Calculated properties

One impact of a neutral 5 eV F atom on free monolayer of h-BN (incident along the normal, on a line that passes 0.71 Å from B at the top and 0.73 Å from N at the top, slab at 0 K, at the moment of the greatest force on the projectile) was studied in r2SCAN (remark: not checked against measurements; one trajectory, not a mean), where its potential energy referenced to the undisturbed surface and a distant projectile equals 2.25 eV.